Simulation summary

H-passivated GaN(0001) (2×2) surface with N adatoms, neutral S atom on N's site, A = 1.05 nm² per surface cell | rev-vdW-DF2//r2SCAN+rVV10 (remark: r2SCAN+rVV10 missed its lab check; may include the trapping of the dopant's carrier; the polar slab has an unscreened field) | ΔE_seg (L6 → L4), <0 favourable: -0.34 eV